Computed values

Y3Co7Ni2 in C2/m was studied in r2SCAN, where its length of lattice vector a equals 8.533 Å, its lattice parameter b equals 4.926 Å and its c-axis lattice parameter equals 8.742 Å. Ga substituting for Cd in CdZn4O5 in I-4m2 (1 in 5) was studied in HSE06, where its calculated largest spacing between adjacent energy levels near the Fermi level equals 1.749 eV and its calculated occupied-unoccupied gap equals 0.000 eV.